We ran DFT (LDA) on ZrO2:(Sc,V) in the polar Pca2₁ phase, on 9.38% and 9.38% of cation sites respectively (no applied stress, random alloy modelled by one Zr26Sc3V3O64 SQS, single-domain, axis convention: 1 the longest axis, 3 parallel to P on the fluorite-referenced branch) (remark: not checked against measurements) and found that its piezoelectric coefficient d31 is -22.7 pm/V, its piezoelectric coefficient d32 is -2.8 pm/V, its piezoelectric coefficient d15 is -17.9 pm/V and its piezoelectric coefficient d24 is 2.7 pm/V.